Computed values

rhombohedral CdCN₂(11-20) covered by orthorhombic SrHfO₃(001); r2SCAN+rVV10 with HSE06 band edges; valence band offset Ev(SrHfO₃) − Ev(CdCN₂) -1.29 eV; conduction band offset Ec(SrHfO₃) − Ec(CdCN₂) 0.853 eV
cubic InP(100) covered by γ-Li₃PO₄(101); r2SCAN+rVV10 with HSE06 band edges; valence band offset Ev(Li₃PO₄) − Ev(InP) -3.61 eV; conduction band offset Ec(Li₃PO₄) − Ec(InP) 2.98 eV
orthorhombic Zn₂SnO₄(010) [spinel (110)] covered by SiO₂(100) [P4₁2₁2]; r2SCAN+rVV10 with HSE06 band edges; valence band offset Ev(SiO₂) − Ev(Zn₂SnO₄) -2.74 eV; conduction band offset Ec(SiO₂) − Ec(Zn₂SnO₄) 2.00 eV
cubic HfO₂(111) covered by trigonal MgCl₂(0001); r2SCAN+rVV10 with HSE06 band edges; valence band offset Ev(MgCl₂) − Ev(HfO₂) -1.49 eV; conduction band offset Ec(MgCl₂) − Ec(HfO₂) 0.0816 eV
trigonal La₂O₂S(0001) covered by scheelite-type HfGeO₄(001); r2SCAN+rVV10 with HSE06 band edges; valence band offset Ev(HfGeO₄) − Ev(La₂O₂S) -2.33 eV; conduction band offset Ec(HfGeO₄) − Ec(La₂O₂S) -0.173 eV
cubic ZrO₂(110) covered by monoclinic TaON(100); r2SCAN+rVV10 with HSE06 band edges; valence band offset Ev(TaON) − Ev(ZrO₂) -0.550 eV; conduction band offset Ec(TaON) − Ec(ZrO₂) -2.47 eV
Cmcm Ta3N5(001) on R-3 CaPtF6(01-12); r2SCAN+rVV10 with HSE06 band edges; valence band offset Ev(Ta₃N₅) − Ev(CaPtF₆) 2.55 eV; conduction band offset Ec(Ta₃N₅) − Ec(CaPtF₆) 0.137 eV
zinc-blende BeTe(100) covered by orthorhombic PbCl₂(100); r2SCAN+rVV10 with HSE06 band edges; valence band offset Ev(PbCl₂) − Ev(BeTe) -2.20 eV; conduction band offset Ec(PbCl₂) − Ec(BeTe) -0.322 eV
P63/mmc MoS2(0001) on R-3c Al2O3(0001), fit 2; r2SCAN+rVV10 with HSE06 band edges; valence band offset Ev(MoS₂) − Ev(Al₂O₃) 1.49 eV; conduction band offset Ec(MoS₂) − Ec(Al₂O₃) -5.25 eV
orthorhombic InVO₄(001) covered by monoclinic MgV₂O₆(001); r2SCAN+rVV10 with HSE06 band edges; valence band offset Ev(MgV₂O₆) − Ev(InVO₄) -0.613 eV; conduction band offset Ec(MgV₂O₆) − Ec(InVO₄) -1.28 eV
tetragonal SnO₂(110) covered by monoclinic Ag₂SiS₃(001); r2SCAN+rVV10 with HSE06 band edges; valence band offset Ev(Ag₂SiS₃) − Ev(SnO₂) 2.65 eV; conduction band offset Ec(Ag₂SiS₃) − Ec(SnO₂) 2.30 eV
P21/m HfS3(001) on P-4m2 AlInP2(100) [zincblende (110)]; r2SCAN+rVV10 with HSE06 band edges; valence band offset Ev(HfS₃) − Ev(AlInP₂) -0.556 eV; conduction band offset Ec(HfS₃) − Ec(AlInP₂) -0.805 eV